DFT results

## L12 Co3Ti
LDA results
electronic DOS in a window of about ±0.2 eV centered on the Fermi energy: 1.303 states/eV per atom
average Fermi velocity: 2.467 10⁵ m/s
maximum local spin moment: 0.000 Bohr magnetons

## V3S2 (I4/mmm)
BEEF-vdW results
electronic DOS in a window of about ±0.2 eV centered on the Fermi energy: 0.688 states/eV per atom